Calculated properties

- CdI$_6$Pb$_2$ in P$\bar{3}$1m, no. 162, -1.5% (0001) biaxial strain: rVV10 calculated band gap 1.82 eV
- ordered Hf$_{0.5}$Zr$_{0.5}$SeTe in P$\bar{3}$m1, no. 164, (0001)-plane biaxial strain: +1%, cell clamped out of plane: HSE12 calculated band gap 0.00 eV
- CV2 in P-3m1: N12-SX calculated band gap 0.00 eV; vs lab value: VC0.5 (alloy, orthorhombic, Pbcn): band gap = 0 eV (a metal, no gap)
- Cs$_2$LaLuS$_4$ in P$\bar{3}$m1, no. 164: r2SCAN+D3(BJ)-ATM calculated band gap 2.59 eV
- Hf$_2$N$_3$Y in P$\bar{3}$m1, no. 164: HISS calculated band gap 0.00 eV
- CoNiSnZn in I$\bar{4}$m2, no. 119, at the lattice parameters of CoNiZnGe: HSE06 calculated band gap 0.00 eV
- Al$_2$Bi$_3$Ga$_2$P in Amm2, no. 38: TASK calculated band gap 0.00 eV
- NiRhAl2 in P3m1, on the lattice of NiCuAl2: optB88-vdW calculated band gap 0.00 eV